Simulation summary

An ordered monolayer of the phosphonic acid C4H11O3P (R-PO(OH)2 → RPO3H* + ½ H2, R = butyl) on pristine (110) facet of Nb (4.34 molecules/nm², 1 per cell) was studied in BEEF-vdW on rev-vdW-DF2 geometries (remark: this kind of calculation missed its lab check; such changes were mostly too negative), where its change in work function on coating equals -2.24 eV.